Simulation summary

## O vacancy with added N near the amorphous SiO2/amorphous InGaZnO4 interface (model 2), 3.2 angstroms inside the InGaZnO4 (amorphous) from interface 1
r²SCAN results
remark: one site in one model; a metastable level in HSE06; the same calculation in HSE06 missed its lab check
ε(+1/0) − E_VBM, a-InGaZnO4: 0.42 eV
ε(0/-1) − E_VBM, a-InGaZnO4: 0.26 eV

## extra O atom at an interstitial site near the amorphous Al2O3/amorphous InGaZnO4 interface, 5.3 Å into the amorphous InGaZnO4 from interface 2, bonded to 1 Ga + 1 O + 1 Zn at charge +2, bonded to 1 Ga + 2 In at charge -2
HISS results
remark: one site in one model; the defect moves or rebonds away from this site; its depth differs with its charge; the same calculation in HSE06 missed its lab check
ε(+2/+1) − E_VBM, a-InGaZnO4: 1.54 eV

## an O vacancy with added H near the interface of amorphous HfO2 on amorphous InGaZnO4, 1.9 Å into the amorphous HfO2 from interface 1
TASK results
remark: one site in one model; one charge is only metastable; the passivant doesn't stay bonded at the defect; includes a wider rearrangement of the stack; the same calculation in HSE06 missed its lab check
ε(+3/+1) − E_VBM, a-InGaZnO4: 3.00 eV